Computed values

At the r2SCAN+rVV10 level, the reaction C=C + HF → C(F)-CH of one molecule with one C=C bond in hydrogenated amorphous carbon (a-C:H, 36 at.% H, C96H54 cell) (at one 1.34 Å bond picked as typical, with the attacked C bonded to 3 C, and the double bond's other C to 1 H and 2 C at angles of 118° and 118° to the bond, before the molecule comes) (remark: the glass is a bond-switching model) shows a net atomic charge on the attacked C (Bader) of -0.20 e and a Bader charge of the double bond's other C of 0.08 e.